Computed values

[r²SCAN+rVV10] W3ReS4Se4 [Pmm2], Vac(S)[0] (next to 1 Re and 2 W), calculated in a cell of 24 atoms: mean radial shift ⟨Δr⟩ of the defect's first neighbours (negative if inward) = 0.058 Å, max. displacement of host atoms = 0.187 Å
[DFT-HSE06] Zr4NbC4, (001) film, about 9 Å thick (on the ordered crystal's own axes): calculated VBM–CBM gap = 0.00 eV
[PET-OMat-S (machine-learned potential)] BaZnGe3 [I4mm]: elastic stiffness coefficient c44 = 25.23 GPa, Poisson's ratio (Voigt–Reuss–Hill average) = 0.323, polycrystalline P-wave velocity = 3.556 km s⁻¹, polycrystalline shear wave velocity = 1.817 km s⁻¹, ΘD (elastic) = 212.0 K
[DFT-HSE06] Sr6S5Se [C2/m]: average volume per atom = 28.1 Å³/atom